Computed values

According to r²SCAN+rVV10, CsAlTe2 in C2/c has a modulus of elasticity in shear of 6 GPa and a Young's modulus of 17 GPa. According to r²SCAN+U, Ca3ZnCoO6 in C2/c has an incompressibility of 122 GPa. At the r²SCAN level, lithium superoxide (LiO2) in R-3m shows a ρ of 2.39 g/cm³, a formation energy with respect to competing phases of 44 meV atom⁻¹, a cohesive energy (E_coh) of 3.38 eV per atom and a density of states at the Fermi energy of 0.27 per eV per atom. According to r²SCAN+U, HgNi2O3 in R-3m has a formation energy per atom of -0.96 eV per atom. At the r²SCAN+rVV10 level, MnSnS2 in C2/c shows a net magnetic moment μ of 0.00 μB per atom. At the r²SCAN level, Cr3NiGe4 in R3 shows an incompressibility of 89 GPa. According to r²SCAN, Co4Pd5 in I4/mmm has a formation energy per atom of 0.04 eV per atom. At the r²SCAN+rVV10 level, Ge2TaSe4 in P-6m2 shows a volume per atom of 24.4 Å^3/atom. At the r²SCAN level, La2YCuO5 in P21/m shows a ρ of 5.53 g/cm³, a formation energy with respect to competing phases of 152 meV atom⁻¹ and a cohesive energy (E_coh) of 6.41 eV per atom. According to r²SCAN+rVV10, CdTh5Se4 in I4/m has a formation energy with respect to competing phases of 62 meV atom⁻¹. According to r²SCAN, LiSm2YTe5 in Fddd has a volume per atom of 33.6 Å^3/atom. At the r²SCAN level, Cu4ZrO4 in P-1 shows a formation energy per atom of -1.53 eV per atom. According to r²SCAN+rVV10, Bi2CrSbS6 in P21/m has a volume per atom of 23.4 Å^3/atom. According to r²SCAN, a WIr(1 0 2) slab in Pnma has a γ_surf of 2.97 J/m^2. At the HSE06 level, LiZrON in Pmmn shows a computed bandgap energy of 2.87 eV. At the the RPA on the volume (on PBEsol's orbitals) level, Na6P4O10·4H2O in P-1 shows a V_RPA of 11.31 Å^3/atom. According to r²SCAN+U, Fe4Ga2O9 in C2/m has a maximum local moment m_max of 3.99 μB, a spontaneous magnetization of 0.00 T and an energy advantage of parallel spin alignment over the best alternative arrangement of -135.1 meV per magnetic atom. At the r²SCAN+rVV10 level, MgSiAs2 in Pna21 shows an incompressibility of 67 GPa. According to r²SCAN, VCr2Cu in P4/mmm has a volume per atom of 13.3 Å^3/atom. According to r²SCAN, a Cs3Au3Bi2(0 2 1) slab in Cmce (remark: may be polar) has a γ_surf of 0.28 J/m^2. At the r²SCAN+rVV10 level, ZnGa2As2 in Pm shows a net magnetic moment μ of 0.00 μB per atom. According to HSE06, MgCd2IrO6 in P21/c has a computed bandgap energy of 1.25 eV. At the r²SCAN level, Sc2V2O7 in Fd-3m shows a volume per atom of 10.3 Å^3/atom. According to r²SCAN+rVV10, V2OS3 in Cc has a volume per atom of 16.9 Å^3/atom.